First-principles data

aqueous H₂O₂ oxidation, with HCl participating, of the Ge–Si bond in a cluster mimicking SiGe (Ge(SiH₃)₂(OH)-SiH₃), 3 further explicit waters, etchant at 1 mol/L, its parts already together, multistep oxidation by ωB97M-V/SMD//B3LYP-D4 (remark: this method missed its lab check) -> electronic energy of the reactant complex relative to the isolated reactants -47.6 kJ/mol, ΔE_elec of TS1 (Si–O formation, H transfer) vs. separated reactants 10.2 kJ/mol, electronic energy of the first intermediate relative to the separated reactants (with the bond whole) 2.3 kJ/mol, electronic energy ΔE of the second TS (rupture of the Ge–Si bond) measured from the separated reactants 25.2 kJ/mol, electronic energy of the second intermediate relative to the separated reactants (with the bond broken and nothing in its place) -16.3 kJ/mol, electronic energy of the third transition state relative to the separated reactants (Ge-O forms, O-O breaks and 2 H transfers) 24.2 kJ/mol
O-O-bond-conserving cleavage of the Si-N bond of Si(NHSiH₃)₂(OH)-NHSiH₃ by anionic HO₂⁻ in water (cluster model of silicon nitride), 3 further explicit waters, etchant at 1 mol/L, associative path by ωB97M-V/SMD//B3LYP-D4 (remark: this method missed its lab check) -> electronic energy of the reactant complex relative to the isolated reactants -67.0 kJ/mol, electronic energy of the first saddle point (Si–O bond formation) measured from the separated reactants -34.9 kJ/mol, ΔE_elec of the first intermediate (adduct) vs. separated reactants -57.3 kJ/mol, electronic energy of the second saddle point (H transfer) relative to the separated-reactant asymptote -15.8 kJ/mol, ΔEel(separated reactants → adduct IM2) -40.5 kJ/mol, ΔE(IM3, adduct) relative to separated reactants -41.5 kJ/mol
the aqueous cleavage of the Si-O bond of SiF-O at a corner of the prism Si6O9, on the edge between its two triangles, whose other corners bear H (a cluster model of SiO2) by H3PO4, 3 further explicit waters, etchant at 1 mol/L, associative path by ωB97M-V/SMD//B3LYP-D4 (remark: this method missed its lab check) -> electronic energy of the reactant complex relative to the isolated reactants -34.0 kJ/mol, electronic energy of the first saddle point (Si–O bond formation) measured from the separated reactants -23.9 kJ/mol, ΔE_elec of the first intermediate (adduct) vs. separated reactants -31.1 kJ/mol, electronic energy of the second transition state relative to the separated reactants, Si-O forms and H transfer -10.7 kJ/mol, ΔEel(separated reactants → adduct IM2) -33.3 kJ/mol, E_elec(TS3, H transfer) − ΣE_elec(isolated reactants) -9.2 kJ/mol
Si–Si bond rupture in aqueous medium with F⁻ as the etching species (silicon represented by the cluster SiH(SiH₃)₂–SiH₃), 6 further explicit waters, etchant at 1 mol/L, direct path with no adduct by ωB97M-V/SMD//B3LYP-D4 (remark: this method missed its lab check) -> electronic energy of the reactant complex relative to the isolated reactants -34.0 kJ/mol, electronic energy of the intermediate (bond cleaved, new group on the center) relative to the separated reactants 49.0 kJ/mol, electronic energy of the second transition state relative to the separated reactants (Si-O forms and 2 H transfers) 77.8 kJ/mol, electronic energy of the product complex relative to the isolated reactants -63.4 kJ/mol
aqueous-phase W–O bond scission in the WO₃ cluster model WO₂(OH)-OWO₂OH by HO₂⁻ without O–O cleavage in the anion, 3 further explicit waters, etchant at 1 mol/L, a path on which the metal first binds the new group by ωB97M-V/SMD//B3LYP-D4 (remark: this method missed its lab check; includes the metal's uptake of water; the metal may hold too few waters; forms with a further bridge, which can be much lower, were left out) -> electronic energy of the reactant complex relative to the isolated reactants -202.4 kJ/mol, electronic energy of the first saddle point (W–O bond formation) measured from the separated reactants -176.5 kJ/mol, INT electronic energy vs. separated reactants (non-water ligand added to metal, target bond unbroken) -189.4 kJ/mol, electronic energy ΔE of the second TS (rupture of the W–O bond) measured from the separated reactants -146.0 kJ/mol, electronic energy of the product complex relative to the isolated reactants -160.7 kJ/mol
Si–Si bond-breaking reaction between OH⁻ and Si(OH)₃-Si(GeH₃)₃, a cluster model for SiGe, in water, 3 further explicit waters, etchant at 1 mol/L, associative path by ωB97M-V/SMD//B3LYP-D4 (remark: this method missed its lab check) -> electronic energy of the reactant complex relative to the isolated reactants -101.7 kJ/mol, ΔE_elec of TS1 (Si–O formation, H transfer) vs. separated reactants -47.9 kJ/mol, ΔE_elec of the first intermediate (adduct) vs. separated reactants -81.2 kJ/mol, relative electronic energy of TS2 (Si–Si scission, separated reactants = 0) -82.8 kJ/mol, ΔEel(separated reactants → IM2, bond broken and new group on the central atom) -132.0 kJ/mol, E_elec(TS3, H transfer) − ΣE_elec(isolated reactants) -94.4 kJ/mol
acidic hydrolysis of Si(OH)₃-F with H₃O⁺ in aqueous solution (Si–F bond scission), 4 further explicit waters, etchant at 1 mol/L, associative path by ωB97M-V/SMD//B3LYP-D4 (remark: this method missed its lab check; probably too high, as the hydronium must stay beside the bond) -> electronic energy of the reactant complex relative to the isolated reactants -48.5 kJ/mol, electronic energy of the first saddle point (Si–O bond formation) measured from the separated reactants -13.6 kJ/mol, electronic energy of the adduct intermediate relative to the separated reactants -32.3 kJ/mol, ΔE‡_elec (separated reactants → TS2, Si–F bond rupture, 3 × H transfer) 23.7 kJ/mol, electronic energy of the product complex relative to the isolated reactants -9.8 kJ/mol
Sc-N bond breaking by HCl(aq) in ScN modeled as a Sc(OH)F(H₂O)-NHSc(OH)₂(H₂O) cluster, 3 further explicit waters, etchant at 1 mol/L, its parts already together, a path on which the metal first binds the new group by ωB97M-V/SMD//B3LYP-D4 (remark: this method missed its lab check; includes the metal's uptake of water; the metal may hold too few waters; forms with a further bridge, which can be much lower, were left out) -> electronic energy of the reactant complex relative to the isolated reactants -208.9 kJ/mol, electronic energy of the first saddle point (Sc–Cl bond formation) measured from the separated reactants -181.5 kJ/mol, INT electronic energy vs. separated reactants (non-water ligand added to metal, target bond unbroken) -207.6 kJ/mol, electronic energy ΔEel of the second TS (H transfer with rupture of the Sc–N bond) referenced to the infinitely separated reactants -152.5 kJ/mol, electronic energy of the product complex relative to the isolated reactants -257.9 kJ/mol
aqueous cleavage of the Si-O bond of Si(OH)2-O in the ring Si(OH)2O(SiH2O)3 (a cluster model of SiO2) by two HF, 3 further explicit waters, etchant at 1 mol/L, its parts already together, associative path by ωB97M-V/SMD//B3LYP-D4 (remark: this method missed its lab check) -> electronic energy of the reactant complex relative to the isolated reactants -41.0 kJ/mol, electronic energy of the first saddle point (Si–F bond formation) measured from the separated reactants -23.3 kJ/mol, ΔE_elec of the first intermediate (adduct) vs. separated reactants -28.7 kJ/mol, electronic energy of the second saddle point (H transfer) relative to the separated-reactant asymptote -37.4 kJ/mol, ΔEel(separated reactants → adduct IM2) -54.9 kJ/mol, electronic energy of the third TS with respect to the isolated reactants, Si-O bond cleavage coupled with transfer of 4 H -3.6 kJ/mol
the aqueous cleavage of the Si-N bond of Si(NHSiH3)F2-NHSiH3 (a cluster model of silicon nitride) by HF with HCl, 3 further explicit waters, etchant at 1 mol/L, its parts already together, associative path by ωB97M-V/SMD//B3LYP-D4 (remark: this method missed its lab check) -> electronic energy of the reactant complex relative to the isolated reactants -35.2 kJ/mol, ΔE_elec of TS1 (Si–F formation, H transfer) vs. separated reactants -26.1 kJ/mol, ΔE_elec of the first intermediate (adduct) vs. separated reactants -96.8 kJ/mol, ΔEel(separated reactants → adduct IM2) -96.9 kJ/mol, electronic energy of the transition state involving 2 hydrogen transfers (TS2) referenced to the infinitely separated reactants -75.1 kJ/mol, ΔE(IM3, adduct) relative to separated reactants -92.6 kJ/mol
Si–O scission (cluster: Si(CH₃)(OH)₂-OSiH₃, model for: low-k OSG, etchant: aq. HF₂⁻), 4 further explicit waters, etchant at 1 mol/L, associative path by ωB97M-V/SMD//B3LYP-D4 (remark: this method missed its lab check) -> electronic energy of the reactant complex relative to the isolated reactants -46.5 kJ/mol, electronic energy of the first saddle point (Si–F bond formation) measured from the separated reactants -7.1 kJ/mol, electronic energy of the adduct intermediate relative to the separated reactants -21.3 kJ/mol, electronic energy ΔEel of the second TS (H transfer with rupture of the Si–O bond) referenced to the infinitely separated reactants -10.2 kJ/mol, electronic energy of the product complex relative to the isolated reactants -52.8 kJ/mol
cleavage of the Ti–O bond by aqueous OH⁻ in the Ti(OH)F₂-OTi(OH)₃ cluster model of TiO₂, 3 further explicit waters, etchant at 1 mol/L, hydrolysis by ωB97M-V/SMD//B3LYP-D4 (remark: this method missed its lab check; includes the metal's uptake of water; the metal may hold too few waters; forms with a further bridge, which can be much lower, were left out) -> electronic energy of the reactant complex relative to the isolated reactants -163.8 kJ/mol, classical barrier height for Ti–O bond rupture relative to separated reactants -130.3 kJ/mol, electronic energy of the product complex relative to the isolated reactants -133.1 kJ/mol
Si-C bond breaking by aqueous F⁻ etchant on SiC or SiCO (both represented by the SiF₃-CH₂Si(OH)₃ cluster), 3 further explicit waters, etchant at 1 mol/L, associative path by ωB97M-V/SMD//B3LYP-D4 (remark: this method missed its lab check) -> electronic energy of the reactant complex relative to the isolated reactants -59.4 kJ/mol, ΔE_elec of TS1 (Si–O formation, H transfer) vs. separated reactants -26.0 kJ/mol, ΔE_elec of the first intermediate (adduct) vs. separated reactants -74.3 kJ/mol, electronic energy of the second transition state relative to the separated reactants (Si-F forms and 3 H transfers) -24.1 kJ/mol, ΔEel(separated reactants → adduct IM2) -80.0 kJ/mol, electronic energy of TS3 (Si–C bond cleavage and H transfer) relative to separated reactants 25.6 kJ/mol
Sc-N bond breaking by HF(aq) in ScN modeled as a ScF₂(H₂O)-NHSc(OH)₂(H₂O) cluster, 3 further explicit waters, etchant at 1 mol/L, a path on which the metal first binds the new group by ωB97M-V/SMD//B3LYP-D4 (remark: this method missed its lab check; includes the metal's uptake of water; the metal may hold too few waters; forms with a further bridge, which can be much lower, were left out) -> electronic energy of the reactant complex relative to the isolated reactants -183.0 kJ/mol, electronic energy of the first saddle point (Sc–F bond formation) measured from the separated reactants -161.9 kJ/mol, INT electronic energy vs. separated reactants (non-water ligand added to metal, target bond unbroken) -201.0 kJ/mol, electronic energy ΔEel of the second TS (H transfer with rupture of the Sc–N bond) referenced to the infinitely separated reactants -150.0 kJ/mol, electronic energy of the product complex relative to the isolated reactants -256.7 kJ/mol
NH₃-facilitated reaction of water with SiH(SiH₃)F-SiH₃ (a silicon cluster model) that breaks the Si–Si bond in aqueous solution, 3 further explicit waters, etchant at 1 mol/L, associative path by ωB97M-V/SMD//B3LYP-D4 (remark: this method missed its lab check) -> electronic energy of the reactant complex relative to the isolated reactants -40.2 kJ/mol, ΔE_elec of TS1 (Si–O formation, H transfer) vs. separated reactants -28.0 kJ/mol, electronic energy of the adduct intermediate relative to the separated reactants -48.8 kJ/mol, SCF energy of TS2 relative to the separated reactants, Si-Si bond rupture with H transfer -10.3 kJ/mol, electronic energy of the product complex relative to the isolated reactants -138.7 kJ/mol
aqueous cleavage of the In-O bond of In(OH)2(H2O)-OZn(OH)(H2O)2 (a cluster model of an oxide of In, Ga, Zn or Sn, such as IGZO or ITO) by acid hydrolysis with H3O⁺, 3 further explicit waters, etchant at 1 mol/L, hydrolysis by ωB97M-V/SMD//B3LYP-D4 (remark: this method missed its lab check; includes the metal's uptake of water; the metal may hold too few waters; forms with a further bridge, which can be much lower, were left out) -> electronic energy of the reactant complex relative to the isolated reactants -136.9 kJ/mol, electronic energy of the transition state relative to the separated reactants (In-O breaks and H transfer) -100.7 kJ/mol